GeHfMo in Pnma, (100) biaxial strain, ε = +4.5% | r2SCAN | longest distance from Mo to its first shell of neighbours: 2.785 Å | strain normal to the (100) plane: -3.450 %
Mo₂S₅SeSn in Cm, (001) biaxial strain, ε = -1% | r2SCAN+rVV10 | longest distance from Mo to its first shell of neighbours: 2.791 Å | strain normal to the (001) plane: 0.684 %
orthorhombic Mo₂O₈Zr | r2SCAN | longest distance from Mo to its first shell of neighbours: 1.812 Å
MoPt in Pmma, +1% uniaxial strain along [001] | r2SCAN | longest distance from Mo to its first shell of neighbours: 2.854 Å | mean transverse strain: -0.239 %
MoS₃ in Imma, (001) biaxial strain, ε = -2% | r2SCAN | longest distance from Mo to its first shell of neighbours: 2.389 Å | strain normal to the (001) plane: 2.828 %
MoW₃ in Immm | r2SCAN | longest distance from Mo to its first shell of neighbours: 2.740 Å
beta-HfMo₂O₈, uniaxial [100] strain of +1.5% | HSE06 | longest distance from Mo to its first shell of neighbours: 2.037 Å | mean transverse strain: -0.716 %
Mo₅Ta in Cmmm, (001) biaxial strain, ε = +2% | r2SCAN | longest distance from Mo to its first shell of neighbours: 2.815 Å | strain normal to the (001) plane: -1.816 %
BiMoN3 in Cmcm, -2% biaxial strain in the (001) plane | HSE06 | longest distance from Mo to its first shell of neighbours: 1.928 Å | strain normal to the (001) plane: 0.985 %
Mo₃Nb₂Ti in Cmm2 | r2SCAN | longest distance from Mo to its first shell of neighbours: 3.224 Å
Mo₁₀TaTi in P1̄ | r2SCAN | longest distance from Mo to its first shell of neighbours: 3.193 Å
Co₂Mo in Cmcm, under 20 GPa pressure | r2SCAN | longest distance from Mo to its first shell of neighbours: 2.542 Å | change in volume: -6.032 %
ScMo5 in C2/m, -1.5% biaxial strain in the (001) plane | r2SCAN | longest distance from Mo to its first shell of neighbours: 3.303 Å | strain normal to the (001) plane: 1.196 %
wolframite-type NiMoO4 in P2/c, -1% biaxial strain in the (001) plane | HSE06 (remark: not the ground state) | longest distance from Mo to its first shell of neighbours: 2.139 Å | strain normal to the (001) plane: 0.756 %
β-BMo in Cmcm, (100) biaxial strain, ε = +1.2% | r2SCAN | longest distance from Mo to its first shell of neighbours: 2.549 Å | strain normal to the (100) plane: -0.806 %
Mo2Pd5Ir in Amm2 | r2SCAN | longest distance from Mo to its first shell of neighbours: 2.789 Å
wolframite-type MgMoO4 in P2/c, at 6 GPa | r2SCAN | longest distance from Mo to its first shell of neighbours: 1.872 Å | change in volume: -3.782 %
Mo₃O₁₂W in Cm, under 2 GPa pressure | r2SCAN | longest distance from Mo to its first shell of neighbours: 1.787 Å | change in volume: -1.513 %
beta′-MoO₃, (001) biaxial strain, ε = -2% | PBEsol | longest distance from Mo to its first shell of neighbours: 2.278 Å | strain normal to the (001) plane: 0.446 %
Mo₂Si₃Ti in Amm2 | r2SCAN | longest distance from Mo to its first shell of neighbours: 3.226 Å